Computed values

Formula	Symmetry	System	Functional	Remark	Result
diamond (carbon)	-	N–vacancy complex (N<sub>C</sub>–V<sub>C</sub>), μ<sub>tot</sub>(q = +1) = 0 μB, μ<sub>tot</sub>(q = 0) = 1 μB	r2SCAN	may be a broken-symmetry spin state; such energies were too low in their lab check	vertical emission energy for recombination of a conduction band electron with the defect in charge state +1 3.78 eV; E<sub>abs</sub> for electron photoemission to the conduction band from q = 0 (vertical) 4.01 eV; vertical emission energy for radiative hole capture at charge state 0 0.35 eV; vertical absorption energy for exciting a valence band electron to the defect at charge +1 0.58 eV
β-silicon nitride	-	B–C complex (B<sub>Si</sub>–C<sub>Si</sub>), spin magnetic moments of 1 and 0 μB in charge states 0 and -1, respectively, metastable in charge state -1	DD-r2SCAN	the pair isn't bound at some charges; such values missed their lab check	vertical emission energy for recombination of a conduction band electron with the defect in charge state 0 3.66 eV; E<sub>abs</sub> for electron photoemission to the conduction band from q = -1 (vertical) 5.61 eV; vertical emission energy for radiative hole capture at charge state -1 1.34 eV; vertical absorption energy for exciting a valence band electron to the defect at charge 0 3.29 eV
diamond cubic Si	Fd-3m	Bi on Si's site next to interstitial C, net spin 1 μB at charge 0 and 0 μB at charge -1	DD-r2SCAN	such values missed their lab check	vertical emission energy for recombination of a conduction band electron with the defect in charge state 0 0.26 eV; E<sub>abs</sub> for electron photoemission to the conduction band from q = -1 (vertical) 0.45 eV; vertical emission energy for radiative hole capture at charge state -1 0.70 eV; vertical absorption energy for exciting a valence band electron to the defect at charge 0 0.89 eV
monoclinic hafnium oxide	-	In–H complex (In<sub>Hf</sub>–H<sub>i</sub>), μ<sub>tot</sub>(q = +1) = 1 μB, μ<sub>tot</sub>(q = 0) = 0 μB	HSE06	such energies were too low in their lab check	vertical emission energy for recombination of a conduction band electron with the defect in charge state +1 3.78 eV
4H-silicon carbide	P6<sub>3</sub>mc, no. 186	C–F complex (C<sub>Si</sub>–F<sub>i</sub>), Si(h) site, total magnetization 0 μ_B (q = +1) and 1 μ_B (q = 0)	DD-r2SCAN	one charge is never the lowest (negative U); such values missed their lab check	vertical emission energy for recombination of a conduction band electron with the defect in charge state +1 0.90 eV; E<sub>abs</sub> for electron photoemission to the conduction band from q = 0 (vertical) 2.18 eV; vertical emission energy for radiative hole capture at charge state 0 1.32 eV; vertical absorption energy for exciting a valence band electron to the defect at charge +1 2.60 eV
gallium nitride	-	F–Ge complex (F<sub>N</sub>–Ge<sub>Ga</sub>), μ<sub>tot</sub>(q = +2) = 1 μB, μ<sub>tot</sub>(q = +1) = 0 μB	r2SCAN	one charge is never the lowest (negative U); the pair isn't bound at some charges; such energies were too low in their lab check	vertical emission energy for recombination of a conduction band electron with the defect in charge state +2 0.55 eV; vertical absorption energy for exciting a valence band electron to the defect at charge +2 1.81 eV
HZO	Pc, no. 7	C–H complex (C<sub>O</sub>–H<sub>i</sub>), O site, 2 Hf + 2 Zr neighbours at a mean 2.19 Å, net moment 1 μB at charge 0 and 0 μB at charge -1, metastable form at charge 0	DD-r2SCAN	one charge is never the lowest (negative U); the host also self-traps holes; such values missed their lab check	vertical emission energy for radiative hole capture at charge state -1 1.86 eV; vertical absorption energy for exciting a valence band electron to the defect at charge 0 4.02 eV
cubic yttrium oxide	Ia-3, no. 206	Sb at the Y position, at the Y site with 6 O neighbors (average distance 2.28 Å), spin moment 1 μB in the +1 charge state and 0 μB in the 0 charge state	DD-r2SCAN	one charge is never the lowest (negative U); such values missed their lab check	vertical emission energy for recombination of a conduction band electron with the defect in charge state +1 1.90 eV; E<sub>abs</sub> for electron photoemission to the conduction band from q = 0 (vertical) 4.91 eV
gallium arsenide	-	Au at the Ga position, μ<sub>tot</sub>(q = -1) = 1 μB, μ<sub>tot</sub>(q = -2) = 0 μB	HISS	such values missed their lab check	vertical emission energy for recombination of a conduction band electron with the defect in charge state -1 0.73 eV; E<sub>abs</sub> for electron photoemission to the conduction band from q = -2 (vertical) 1.00 eV; vertical emission energy for radiative hole capture at charge state -2 0.72 eV; vertical absorption energy for exciting a valence band electron to the defect at charge -1 0.99 eV
α-quartz SiO2	P3221	F on O's site next to a vacancy of O, net spin 1 μB at charge 0 and 0 μB at charge -1, in a metastable form at charge 0	DD-r2SCAN	it has rearranged away from the named sites; such values missed their lab check	vertical emission energy for recombination of a conduction band electron with the defect in charge state 0 0.77 eV; E<sub>abs</sub> for electron photoemission to the conduction band from q = -1 (vertical) 7.12 eV; vertical emission energy for radiative hole capture at charge state -1 3.46 eV; vertical absorption energy for exciting a valence band electron to the defect at charge 0 9.81 eV
monoclinic gallium oxide	-	Ca–vacancy complex (Ca<sub>Ga</sub>–V<sub>O</sub>), Ga site: 6-fold O coordination, mean distance 2.00 Å, O site: 3-fold Ga coordination, mean distance 1.87 Å, net moment 1 μB (q = 0) and 0 μB (q = -1), metastable geometry for q = 0	r2SCAN	one charge is never the lowest (negative U); such energies were too low in their lab check	vertical emission energy for recombination of a conduction band electron with the defect in charge state 0 0.28 eV; E<sub>abs</sub> for electron photoemission to the conduction band from q = -1 (vertical) 2.76 eV
IGZO	P2/m, no. 10	Sn–vacancy complex (Sn<sub>Ga</sub>–V<sub>In</sub>), ordered-cation cell, In site, coordination number 6 (O), d<sub>avg</sub> = 2.19 Å, M = 2 μB (q = +2), M = 1 μB (q = +1)	HISS	the same atoms are lower as another defect; such values missed their lab check	vertical emission energy for recombination of a conduction band electron with the defect in charge state +2 1.48 eV; vertical absorption energy for exciting a valence band electron to the defect at charge +2 2.56 eV